Simulation summary

ScZr14Nb in Amm2 was studied in r²SCAN, where its absolute value of eQV_zz/h at the niobium nucleus equals 8.99 MHz and its position of the highest-frequency peak in the niobium NQR spectrum equals 1.39 MHz.
Within r²SCAN+U, copper pyrovanadate in C2/c, #15 is found to have an absolute value of eQV_zz/h at the vanadium nucleus of 6.33 MHz and a position of the highest-frequency peak in the vanadium NQR spectrum of 1.28 MHz.